TaNi2 on ZnO(10-10) by r²SCAN with HSE06 band edges (remark: this method failed its lab check) → barrier height ΦBn -0.14 eV, barrier height ΦBp 2.64 eV
GdB2/α-Ga2O3(11-20) Schottky contact by DFT-r2SCAN → interfacial energy σ -4.19 J/m²